Task: estimate the r²SCAN's bands fitted to HSE06's (with spin-orbit coupling) result for NaMgBO3 in C2/c.
Answer: HSE06+SOC band gap of the bands used 5.81 eV

Q: What does r²SCAN+U give for FeMg$_{3}$Ge$_{2}$O$_{8}$ in Pmc2$_{1}$?
A: The maximum magnetic moment on an individual atom is 3.47 μB, the saturation magnetisation μ_0M_s is 0.00 T and the energetic preference for ferromagnetism over the lowest-lying alternative ordering is -1 meV per magnetic atom.

Task: estimate the vdW-DF-cx result for zirconium ditelluride in P$\bar{3}$m1.
Answer: V/N 28.9 A^3/atom

Task: estimate the r²SCAN, from the optical spectrum result for Cu$_{6}$CaGe$_{2}$ in P4/mmm.
Answer: intraband plasma energy ħω_p 5.71 eV